According to CCSD(T)//ωB97X-D3(BJ), the Cl-loss channel forming NH2⁻ in DEA to gaseous NH2Cl (remark: not checked against measurements) has a thermochemical threshold energy at 0 K of 1.79 eV.

According to ωB97M-V//ωB97X-D3(BJ), the gas-phase dissociative ionization e⁻ + Se(NH2)(NEtMe) → Se(NEtMe)⁺ + NH2 + 2 e⁻ (remark: not checked against measurements) has a thermochemical threshold energy at 0 K of 9.83 eV.

At the PBE0-D3(BJ)//ωB97X-D3(BJ) level, the gas-phase ion-pair formation e⁻ + ZnH(OMe) → Zn(OMe)⁺ + H⁻ + e⁻ (remark: not checked against measurements) shows a thermochemical threshold energy at 0 K of 11.13 eV.

At the r2SCAN-D4//ωB97X-D3(BJ) level, the F-loss channel forming GeI⁻ in DEA to gaseous GeFI (remark: not checked against measurements) shows a thermochemical threshold energy at 0 K of 3.69 eV.

At the PBE0-D3(BJ)//ωB97X-D3(BJ) level, the electron-induced cleavage of a free Ti(OH)3 molecule into neutral Ti(OH)2, the OH⁺ fragment ion and 2 outgoing electrons (remark: not checked against measurements) shows a thermochemical threshold energy at 0 K of 17.92 eV.

At the B2GP-PLYP-D3(BJ)//ωB97X-D3(BJ) level, the electron-induced cleavage of a free Si(CF3)Cl molecule into neutral SiCl, the CF3⁺ fragment ion and 2 outgoing electrons (remark: not checked against measurements) shows a thermochemical threshold energy at 0 K of 11.91 eV.

At the ωB97M-V//ωB97X-D3(BJ) level, the gas-phase dissociative electron attachment e⁻ + TeCl(SMe) → Te(SMe) + Cl⁻ (remark: not checked against measurements) shows a thermochemical threshold energy at 0 K of -0.98 eV.

At the B2GP-PLYP-D3(BJ)//ωB97X-D3(BJ) level, the gas-phase dissociative ionization e⁻ + TiF(NMe2) → TiF + NMe2⁺ + 2 e⁻ (remark: not checked against measurements; a ground state's spin is unsure; the ion is taken intact, though it has a lower isomer) shows a thermochemical threshold energy at 0 K of 12.41 eV.

According to CCSD(T)//ωB97X-D3(BJ), the gas-phase ion-pair formation e⁻ + GaH(NMe3) → Ga(NMe3)⁺ + H⁻ + e⁻ (remark: not checked against measurements) has a thermochemical threshold energy at 0 K of 6.89 eV.

At the CCSD(T)//ωB97X-D3(BJ) level, the gas-phase DEA channel Ag(allyl) + e⁻ → allyl⁻ + Ag (remark: not checked against measurements) shows a thermochemical threshold energy at 0 K of 0.85 eV.

At the r2SCAN-D4//ωB97X-D3(BJ) level, the gas-phase ion-pair formation e⁻ + FeCpEt(CO) → FeCpEt⁻ + CO⁺ + e⁻ (remark: not checked against measurements; the double hybrid and the other functionals disagree; a ground state's spin is unsure) shows a thermochemical threshold energy at 0 K of 14.91 eV.

At the ωB97M-V//ωB97X-D3(BJ) level, the gas-phase dissociative electron attachment e⁻ + Mo(O)MeCl → MoMeCl + O⁻ (remark: not checked against measurements) shows a thermochemical threshold energy at 0 K of 5.08 eV.